{"compound": "AlInSe₃", "space_group": "Cc", "method": "DD-r²SCANH", "calculated largest Eg near the Fermi energy [eV]": 2.401, "calculated energy separation between the highest filled and lowest empty states [eV]": 2.401}